La2Pd3Zn5 (Ibam, #72) by r²SCAN → field gradient Vzz (La) 3.60 ×10²¹ V/m², field gradient's asymmetry (La) 0.55, quadrupole coupling size (La) 17.9 MHz, highest NQR line (La) 3.72 MHz
Sc5Ga5Al2 (C2/m, #12) by r²SCAN → volume 19 Å³/atom
HfV4Mo (F-43m, #216) by r²SCAN → volume 15 Å³/atom
AlMoO(PO4)2 (P4/ncc) by r2SCAN+U shifted to the HSE06 gap → onset of direct absorption at 1 per μm 3.99 eV, theoretical onset above band gap 0.52 eV, onset of direct absorption at 10 per μm 4.99 eV, direct absorption at 589 nm 0.00 per μm, efficiency of an ideal solar cell 0.5 μm thick by direct absorption 0.5 %
Ca2LaZn2Ga2 (R-3m, #166) by r²SCAN → mean Bader charge (Ca) 1.27 e, mean Bader charge (La) 1.42 e, mean Bader charge (Zn) -0.65 e, mean Bader charge (Ga) -1.32 e
Gd3ScO (Pm-3m, #221) by r²SCAN → volume 24 Å³/atom
Ba2Sr3Pd (Immm, #71) by r²SCAN (remark: metallic, and in good metals electrons carry most of the heat) → bulk over shear modulus 1.60, longitudinal sound speed 2.62 km/s, transverse sound speed 1.53 km/s, mean sound speed 1.70 km/s, Debye temperature 136 K, minimum lattice thermal conductivity 0.23 W/(m K)
BaSr4Ir (C2/c, #15) by r²SCAN → theoretical band gap with spin-orbit coupling 0.00 eV